Within r2SCAN, the (012) monoclinic CaNb2O6 surface in No. 14 is found to have a specific surface energy of 0.8 J m⁻².